Calculated properties

formula, system, functional, result
one N2 molecule on free-standing graphene with a divacancy whose 4 rim atoms are replaced by O, in the physisorbed state, r2SCAN+rVV10, center-of-mass height h_COM measured from the sheet midplane 2.72 Å; lateral offset d_∥ of the centre of mass relative to the defect centre 0.04 Å; acute angle between the molecule's axis and the sheet's normal 90 degrees; Bader net charge Q_mol on the molecule 0.00 e; minimum N(molecule)–O(membrane) separation 3.06 Å; minimum N(molecule)–C(membrane) separation 3.39 Å
single CH4 molecule on a free-standing h-BN monolayer with a pore formed by removing one six-membered ring and passivating each of the 6 edge atoms with one H, at the top of the permeation barrier, r2SCAN+rVV10, center-of-mass height h_COM measured from the sheet midplane 0.42 Å; lateral offset d_∥ of the centre of mass relative to the defect centre 0.02 Å; Bader net charge Q_mol on the molecule 0.02 e; shortest distance from the molecule's H to the sheet's H 1.64 Å; minimum C(molecule)–H(membrane) separation 2.14 Å; minimum H(molecule)–B(membrane) separation 2.28 Å